Simulation summary

Formula	Symmetry	Theory	Compression modulus [GPa]
PtNi₃Ge₂Si₂	Pm	MACE-MPA-0 (machine-learned potential)	145